| Compound | System | Method | Remark | Bader atomic charge q(Ru) in the electronic ground state [e] | net Bader charge of the core-ionized ruthenium atom, core-hole charge included [e] | Initial-state ΔBE(Ru 3d5/2) range across like atoms (max − min) [eV] |
|---|---|---|---|---|---|---|
| (2×2)-O/Ru(0001) (0.25 ML, hcp hollow) | surface Ru atom (bonded to O and 9 Ru, and to O of the adsorbate; 1.1 Å below the adsorbate-free surface's top heavy atom; one of 6 alike) beside intact adsorbed RuO4, surface concentration Γ = 0.99 nm⁻² | r²SCAN on r²SCAN+rVV10 geometries | partly dissociated, with a bond stretched by over 18%; at best metastable, as a reacted form is lower | 0.42 | 0.09 | 0.11 |